RPBE gives Co/Mo(110) (single adatom) (remark: the same calculation in r2SCAN+rVV10 missed its lab check on metal adatoms; functionals disagree on its spin) an adsorption energy from the free atom (negative if bound) of -3.942 eV.
r2SCAN+rVV10 gives an isolated Mo adatom on Ru(0001) covered with 0.25 ML of O (remark: this method missed its lab check on metal adatoms; the adatom is metastable, as it's lower once it enters or rearranges the surface; the slab's magnetism may be an artefact; the added element's arrangement is assumed) an adsorption energy from the free atom (negative if bound) of -5.187 eV.
RPBE predicts that an isolated Cu adatom on Cu(111) with 0.25 ML of Zn substituted into the surface layer (remark: the same calculation in r2SCAN+rVV10 missed its lab check on metal adatoms; the added element's arrangement is assumed) has an adsorption energy from the free atom (negative if bound) of -2.275 eV.
PBEsol gives a single Mo adatom on W(110) with 0.25 ML Ti substituted into the top layer (remark: the same calculation in r2SCAN+rVV10 missed its lab check on metal adatoms; the added element's arrangement is assumed) an adsorption energy from the free atom (negative if bound) of -6.226 eV.